Simulation summary

Calculations on orthorhombic SrHfO3 [Imma] with DFT-PBEsol yield a volume of 13.4 Å³ per atom.